Computed values

[LDA] Au₇Pb (space group Fm3̄m, cubic): lowest ω_opt(Γ) (< 0 if imaginary) = 40.78 1/cm
[LDA (VWN)] CaIrIn₂ (space group Cmcm, orthorhombic): electronic DOS in a window of about ±0.2 eV centered on the Fermi energy = 0.475 states/eV per atom
[BEEF-vdW] L12 Fe₃Pt (space group Pm3̄m, cubic), spins parallel: electronic DOS in a window of about ±0.2 eV centered on the Fermi energy = 1.095 states/eV per atom, mean magnitude of the group velocity on the Fermi surface = 3.094 10⁵ m/s, DOS spin polarization near E_F = -70.27 %, maximum spin magnetic moment on a single atom = 2.762 Bohr magnetons [observed: Fe3Pt (ordered fcc, Pm-3m): ordered moment = 2.7 μB (for Fe)]
[LDA] ordered WSe₀.₂₅Te₁.₇₅ (space group P3m1, trigonal): m_e* = 0.49 m_0